Calculated properties

α-cristobalite SiO2(101) with 4.9 NH2 per nm², reaction N-H* + SiH2(NEt2)2 → N-SiH2(NEt2)* + HNEt2 (first ligand exchange), 1.63 nm² cell
functional: transition-state theory on HSE06-D3(BJ)//r²SCAN+rVV10
remark: r2SCAN+rVV10 missed its lab check on barriers; the surface is metastable, as it has a lower form
log10(k_f/s⁻¹) at 100 °C starting from the adsorbed pre-reaction complex: -6.3
log10(k_f/s⁻¹) at 200 °C starting from the adsorbed pre-reaction complex: -2.4
log10(k_f/s⁻¹) at 300 °C starting from the adsorbed pre-reaction complex: 0.2
log10(k_f/s⁻¹) at 400 °C starting from the adsorbed pre-reaction complex: 2.0

β-Si3N4(0001) with 6.0 NH2 and 6.0 NH per nm², etch step (*N)2(*NH)Si(OCH3) + HCl(g) → (*N)2(*NH)SiCl + CH3OH(g) (HCl replacing OCH3), 1.50 nm² cell
functional: transition-state theory on HSE06-D3(BJ)//r²SCAN+rVV10 with a CCSD(T) cluster correction
remark: r2SCAN+rVV10 missed its lab check on barriers; a higher saddle may lie on the way; a proton is already shared or passed in the adsorbed state; the saddle may be that of another motion
log₁₀[k(25 °C)/s⁻¹] for reaction from the adsorbed complex: -29.4
log₁₀[k(250 °C)/s⁻¹] for reaction from the adsorbed complex: -10.9
log₁₀[k(600 °C)/s⁻¹] for reaction from the adsorbed complex: -1.0

CH3-functionalized silicon (111) with a single Si-CH3 bond at each outermost atom, etch step (*Si)3Si(CH3) + HF(g) + HF(g) → (*Si)3SiF + CH4(g) + HF(g) (HF replacing CH3, with a second HF as the proton's relay), A_cell = 1.15 nm²
functional: transition-state theory on HSE06-D3(BJ)//r²SCAN+rVV10 with a ωB97M-V cluster correction
remark: r2SCAN+rVV10 missed its lab check on barriers; a lower path may exist
log₁₀[k(25 °C)/s⁻¹] for reaction from the adsorbed complex: -26.2
log₁₀[k(250 °C)/s⁻¹] for reaction from the adsorbed complex: -10.2
log₁₀[k(600 °C)/s⁻¹] for reaction from the adsorbed complex: -1.7